Calculated properties

## GeTe3 (P-3m1), (10-12) surface
r2SCAN+rVV10 results
remark: perhaps lowered by a distortion
E_surf: 0.30 J/m2

## (001)-oriented Sc3NiSi3 surface (C2/m, monoclinic), without spin polarization
DFT (r2SCAN) results
E_surf: 1.52 J/m2

## (0001)-oriented CaBi12BeTe21 surface (R3, rhombohedral)
r2SCAN+rVV10 results
E_surf: 0.17 J/m2

## (01-12)-oriented Mg6PdTi5Br36 surface (P321, trigonal)
DFT (r2SCAN) results
E_surf: 0.13 J/m2

## BaLa2O4 (Cmcm), (001) surface
DFT (r2SCAN) results
E_surf: 0.73 J/m2

## (121)-oriented AgScHfSe4 surface (Imma, orthorhombic)
DFT (r2SCAN) results
E_surf: 0.57 J/m2

## Zn2GaAlAs2S2 (Pm), (100) surface
DFT (r2SCAN) results
E_surf: 0.47 J/m2

## (012)-oriented Be7C2N2 surface (Pmma, orthorhombic)
DFT (r2SCAN) results
E_surf: 1.22 J/m2

## (015)-oriented CaCdO2 surface (Pnma, orthorhombic)
DFT (r2SCAN) results
remark: perhaps lowered by a distortion
E_surf: 1.09 J/m2

## (10-13)-oriented PrPtSb surface (P63mc, hexagonal)
DFT (r2SCAN) results
E_surf: 0.99 J/m2

## FeAl (iron monoaluminide) (R-3m, rhombohedral), (11-20) face
DFT (r2SCAN) results
E_surf: 1.79 J/m2

## (112)-oriented orthorhombic TiNiSi surface, without spin polarization
DFT (r2SCAN) results
E_surf: 2.37 J/m2

## (100)-oriented SrLaMgTaO6 surface (P21, monoclinic)
DFT (r2SCAN) results
E_surf: 1.38 J/m2

## (010)-oriented Cs2CaSnI6 surface (P21/c, monoclinic)
r2SCAN+rVV10 results
remark: perhaps lowered by a distortion
E_surf: 0.22 J/m2

## (110)-oriented BaNiO2 surface (Pnma, orthorhombic), without spin polarization
r2SCAN+rVV10 results
E_surf: 0.87 J/m2

## (111)-oriented Cd30SnSe16S16 surface (Cm, monoclinic)
r2SCAN+rVV10 results
remark: may be polar
E_surf: 0.53 J/m2